Computed values

unsupported 6-cation-layer ZrO2 (001) slab cleaved from the tetragonal P42/nmc phase, indexed with a = 3.6 Å, b = 3.6 Å, c = 5.2 Å, O adatoms in a peroxo configuration, 1 per 26 Å² cell on each face | r²SCAN+rVV10 (remark: not checked against measurements; the bare film is only metastable) | peroxide formation energy per added O, referenced to the clean slab and O2 (negative = exothermic): -0.078 eV | ionisation potential shift relative to the clean slab (measured from the bulk valence band maximum, averaged over the two faces): 0.07 eV
cubic indium sesquioxide, complex formed by a Sn-for-In substitution and an O interstitial, charge +1, C1 symmetry, further mode above the host's phonon bands: the only one, largest on an O with 1 Sn and 3 In as neighbours | DFT-r2SCAN | harmonic wavenumber: 663 cm⁻¹
MoC (P-6m2), cleavage on the (10-10) plane, WC-type structure, cut between atomic planes 1.68 Å apart, with C outermost on one side and Mo on the other | r²SCAN+rVV10 on r²SCAN geometries (remark: not checked against measurements) | work of cleavage into two relaxed (1×1) surfaces: 7.46 J/m2 | sum of the unrelaxed surface energies of the two cleavage faces (γ1 + γ2): 8.46 J/m2 | maximum traction under rigid separation (estimated at the r2SCAN peak-traction opening): 60.1 GPa
platinum (Pt) (#225), freestanding (111) thin film (t = 0.68 nm), slab of 3 atomic layers, ordered Cl adlayer (7.5 atoms/nm²) on the top surface | DFT-PBEsol | DOS at EF per conductor atom: 1.62 states/(eV atom)
an adatom of Al on free-standing monolayer arsenene (buckled honeycomb) | dielectric-dependent range-separated hybrid r²SCAN | highest stable charge state: 1 e | most negative thermodynamically stable charge: -1 e
amorphous SiO2 with 1.4 free OH groups per nm², one impact of a neutral 5 eV Cl atom, perpendicular impact, aimed 0.34 Å laterally from an O atom lying 0.6 Å beneath the top and 1.46 Å from a Si atom 1.2 Å beneath the top, 0 K slab | PBEsol on r²SCAN geometries (remark: not checked against measurements; one trajectory, not a mean; a learned potential made the glass) | net energy change after the Cl impact: relaxed slab with the Cl plus whatever left it at rest, minus pristine slab plus free Cl: -0.61 eV
gaseous Ru(PF3)5, name: pentakis(trifluorophosphine)ruthenium | ωB97X-D3(BJ) | energy of zero-point vibrations: 1.516 eV
4H-SiC (P63mc), B on C's site next to Ge on Si's site, 4H polytype, charge +1, spin 1, on the hexagonal site of Si and the quasi-cubic site of C, about C1 symmetry, nucleus: C with 4 Si at 1.89 to 1.90 Å, 3.04 Å from the atom with the most spin | r²SCAN on HSE06 geometries (remark: the ground state is unsure) | atomic spin population (Voronoi partitioning): 0.111 electrons
amorphous SiO2 capacitor with Ru(0001) electrodes and 1.1 excess O atoms per nm², Si atom (bonded to 3 O at 1.63 to 1.68 Å and 1 N at 1.65 Å; bonded to the added N; 4.6 Å into the amorphous SiO2 from the electrode's outer plane) at N on O's site (4.4 Å into the amorphous SiO2 from the electrode's outer plane) in a stack | PBEsol ΔSCF on r²SCAN geometries (remark: atoms' shifts narrowly missed their lab check; one small model of the interface; the frozen core made Si's shifts 12% too large in test molecules) | change in the same atom's Si 2p binding energy on introducing the defect: -2.49 eV | Si 2p ΔBE, initial-state part (with defect minus without, same atom): -1.54 eV | final-state relaxation contribution to the Si 2p BE shift vs. the same atom with no defect: -0.95 eV
perovskite SrTiO3/SrZrO3 (001) superlattice, alternating 3 and 1 cation layers, stress-free, SG Pc (No. 7), pseudocubic a ≤ b | PBEsol on r²SCAN+rVV10 geometries (remark: this method missed its lab check; its symmetry isn't settled) | high-frequency dielectric constant along a: 5.58 | bb component of the electronic dielectric tensor: 5.58 | c-axis electronic dielectric constant: 5.73
GaAlAs2 (P-4m2) with a substitutional Mg concentration of 3.4×10²⁰/cm³ (3.12% of Ga lattice sites), ordered alloy supercell, periodic charge-neutral doping, pristine r2SCAN lattice constants, SOC not included | DFT-r2SCAN (remark: not checked against measurements) | free-hole density normalized to the dopant density (p/N_dop): 1
fivefold site on the (01-12) surface of GaF3, reaction Ga(OiPr)2* + F* → Ga vacancy + GaF(OiPr)2(g) at a top Ga atom (originally bonded to 5 F), surface unit cell of 2.01 nm² | rev-vdW-DF2//r²SCAN+rVV10 (remark: not checked against measurements; a state may be metastable) | E_des of the etch product: 3.92 eV
bare Ir(111), loss peak (mostly the C-H stretch of CH3 bonded to N; the 2nd highest in wavenumber of 3 such) in the infrared difference spectrum (after less before, reacting groups only, field normal to the surface, 20 cm-1 line width) of the step NMe2* + H* → HNMe2 (earlier: HNMe2 dissociates at a bond to H), 1.0 nm² cell | r²SCAN+rVV10 (remark: not checked against measurements; the product may have lower forms) | per-cell reduction in infrared intensity IIR, from peak height as a single-line equivalent: 1.5 km/mol
θ-aluminium oxide, complex formed by a N-for-O substitution and an Al vacancy defect, charge +1, spin 1/2, on the Al site with 4 O at a mean 1.77 Å and the O site with 3 Al at a mean 1.83 Å, about C1 symmetry, nucleus: O with 3 Al at 1.76 to 1.89 Å, 2.48 Å from the atom with the most spin | DFT-HSE06 | ¹⁷O A_iso: -4.96 MHz | ¹⁷O dipolar hyperfine coupling T (A∥ = a_iso + 2T): -2.00 MHz | nuclear quadrupole coupling constant of ¹⁷O: 2.96 MHz | EFG asymmetry parameter η: 0.25 | atomic spin population (Voronoi partitioning): 0.009 electrons | spin-up minus spin-down s occupation in the atom's PAW sphere: 0.001 electrons
rearranged NH2/NH-functionalized a-Si3N4 surface, one impact of a neutral 25 eV Ne atom, incident along the normal, aimed at a point 0.1 Å from the highest Si atom, on a line that passes 0.60 Å from H 0.7 Å above the top and 0.66 Å from N at the top, slab at 0 K | r²SCAN molecular dynamics (remark: not checked against measurements; one trajectory, not a mean; a learned potential made the glass) | exit energy of the reflected Ne: 4.08 eV | Ne energy retention on reflection: 16.3 % | outgoing angle of the reflected neon atom with respect to the surface normal: 64 deg | scattering angle of reflected Ne relative to the incident direction: 116 deg | kinetic energy of the H ejected from the front: 0.91 eV | exit angle of the H ejected from the front (from the normal): 14 degrees
Pt atom inserted into amorphous W36Si14N50, relaxed from the largest voids, site-averaged | DFT-r2SCAN (remark: a learned potential made the glass) | Pt Bader charge at the local minimum: -0.51 e | volume assigned to platinum at rest by Bader partitioning of the charge density: 20.3 Å3 | Pt magnetic moment at the energy minimum: 0 μB | shortest interatomic distance from Pt after relaxation: 2.14 Å
solid Cr(C8H10O2)(CO)3 (C8H10O2 has SMILES COc1cccc(OC)c1), molecular solid crystallizing in Pnma with 8 formula units in the primitive cell | rev-vdW-DF2 (remark: the volume may be wrong, to judge by measurements) | ρ_calc: 1.677 g/cc | lattice constant along the shortest cell axis: 11.802 Å | second largest of the lattice parameters a, b and c: 13.327 Å | longest unit-cell edge: 13.812 Å | lowest optical phonon frequency at Γ: 19 cm⁻¹
amorphous In-Ga-Zn oxide (In:Ga:Zn = 2:1:1), O atom (bonded to 2 In, 1 Ga and 1 Zn; 3.03 Å from the defect) at an O vacancy holding two H (charge +2; as one H on metal and a hydroxyl; the missing O was bonded to 1 In, 2 Ga and 1 Zn; nearest metals Ga at 1.7 Å, Zn at 2.0 Å, In at 2.2 Å, Ga at 2.9 Å and In at 3.8 Å) | DFT-r2SCAN (remark: such values missed their lab check; a learned potential made the glass; the sign means little, as η is near 1) | NQCC C_Q for ¹⁷O: -2.13 MHz | EFG asymmetry parameter η: 0.90
diamond cubic Si (Fd-3m), S on Si's site next to S on Si's site, net spin 1 μB at charge +1 and 0 μB at charge 0 | HISS (remark: depends on the cell's size; from an extrapolated curve; such barriers missed their lab check, and real ones can be far lower) | height of the crossing point above the initial-state minimum in the configuration coordinate diagram, electron capture at q = +1: 0.24 eV
amorphous ternary oxide containing indium and gallium in a mole ratio of 1 to 2, Ga atom (bonded to 4 O; 2.50 Å from the defect) at interstitial H (charge -1; as a hydroxyl; nearest metals Ga at 2.5 Å, Ga at 2.6 Å, In at 2.9 Å, In at 3.1 Å and Ga at 3.3 Å) | LAK on r²SCAN geometries (remark: such values missed their lab check; a learned potential made the glass; it may ionize in a larger cell; metals trap two of the electrons, and in HSE06 such forms are almost never as stable as charge +1) | ⁷¹Ga NMR quadrupolar coupling parameter C_Q: 19.7 MHz
wurtzite beryllia, F-for-O substitution, net spin moment: 0 μB for charge -1, 1 μB for charge -2 | DFT-r2SCAN (remark: one charge is never the lowest (negative U); one charge would lose its carrier to a band; from an extrapolated curve; such values missed their lab check) | structural relaxation energy of the q = -2 state from the atomic positions of the q = -1 state: 1.57 eV | HR factor, q = -2, starting at the q = -1 geometry: 22
aluminum nitride (AlN), complex formed by a Sc-for-Al substitution and a Ti-for-Al substitution, charge +1, atom: N with 1 Ti at 1.90 Å, 2 Al at 1.90 Å and 1 Sc at 2.08 Å, 1.9 Å from the defect | PBEsol ΔSCF on r²SCAN geometries (remark: such values missed their lab check) | change in nitrogen 1s binding energy from its perfect-crystal value: 0.57 eV
tetragonal germanium oxide, W-for-Ge substitution | DD-RSH-CAM (remark: spin-orbit coupling matters here, and is left out; less sure for a partly filled d or f shell; the host's gap may be too wide) | (2+/+) level relative to the valence band maximum: 2.34 eV | (2+/+) level's depth below the conduction band minimum: 2.86 eV
bare rutile SnO2(110), ordered monolayer of the carboxylic acid C5H10O2 (R-COOH → RCOO* + H*, R = butyl, H* on a surface anion) | rev-vdW-DF2 (remark: not checked against measurements; sensitive to the slab's thickness; a small difference, which magnifies errors; at one density or more, not every molecule is bonded to the surface; at one density or more, protons moved, so the layer isn't quite the equation's product) | reaction energy ΔEr per molecule inserted into the monolayer (from 3.11 to 4.66 molecules/nm², negative if downhill): -1.0 eV
hydroxylated m-HfO2(-111) (2.3 terminal OH nm⁻², 2.3 bridging OH nm⁻²), reaction O-H* + WCl5 → O-WCl4* + HCl (first ligand exchange), surface cell area 1.31 nm² | r²SCAN+rVV10 | r(W-O), bond formed, in the product geometry: 2.22 Å
the reaction Mo(CH3C(O)CHC(CH2)O)(acac)* → Mo(acac)* + CH3C(O)CHC(CH2)O* on Mo(111), acac: acetylacetonate | RPBE//rev-vdW-DF2 (remark: close to its periodic image, so may depend on the cell's size; the barrier may be far too high, as the path may not begin at the reactant's lowest pose) | reaction barrier measured from the adsorbed reactant: 0.57 eV
niobium disilicide (NbSi2) (#180), V_Si–C complex | RPBE on rescaled r²SCAN geometries (remark: not checked against measurements) | log₁₀ cv for 50% C trapping at 100 °C (cv in vacancies per host atom): -23.5 | log₁₀ cv for 50% C trapping at 400 °C (cv in vacancies per host atom): -13.3 | log₁₀ cv for 50% C trapping at 800 °C (cv in vacancies per host atom): -8.6
Ca- and Nb-codoped o-ZrO2 (Pca2₁), Ca at 6.25% and Nb at 12.5% of the cation sublattice, zero stress, one Zr26Nb4Ca2O64 special quasirandom structure (SQS) | r²SCAN+rVV10 | mean Born charge of niobium: 6.23 e | mean Born charge of zirconium: 5.42 e | mean Born charge of calcium: 2.58 e | mean Born charge of oxygen: -2.67 e
short-circuited TiN(111)/Pca2_1-ZrO2(001)/TiN(111) heterostructure with each electrode terminated by its Ti plane, 8 cation planes thick, rock-salt TiN strained to fit the film, abrupt single-domain model, polarization counted from cubic fluorite, with 1/2 N added for each outermost cation at its top interface, at the bottom electrode | r²SCAN+rVV10 (remark: this method missed its lab check; a band edge is near the Fermi level in r2SCAN+rVV10, so carriers may spill into the film; includes any change in the interface's bonding) | effective screening length of the metal–ferroelectric interface: 0.065 Å
amorphous oxide with a metal composition of In:Ga:Zn = 5:1:6, Ga atom (bonded to 4 O; 2.41 Å from the defect) at an O vacancy (charge +2; the missing O was bonded to 1 In, 1 Ga and 2 Zn; nearest metals Zn at 1.9 Å, Zn at 2.2 Å, Ga at 2.4 Å, In at 2.6 Å and Zn at 3.1 Å) | DFT-r2SCAN (remark: such values missed their lab check; a learned potential made the glass) | ⁷¹Ga NMR quadrupolar coupling parameter C_Q: 11.8 MHz | EFG asymmetry parameter η: 0.81
single S atom adsorbed on Au(111) | r²SCAN+rVV10 | nearest Au neighbor distance in the transition-state geometry of the most favorable hop: 2.35 Å | vertical distance above the clean surface's outermost atom at the saddle of the minimum-barrier hop: 1.64 Å | Bader charge at the transition state of the lowest-barrier hop: -0.34 e | adatom local spin magnetic moment, magnitude, by Hirshfeld analysis at the saddle of the minimum-barrier hop: 0.00 μB
zinc blende ZnO with Li on 25% of the cation sites and B on 25% of the cation sites, stress-free, one quasi-random Zn24Li12B12O48 cell | HSE06 on r²SCAN+rVV10 geometries (remark: this method missed its lab check) | theoretical band gap (counting any defect levels): 3.22 eV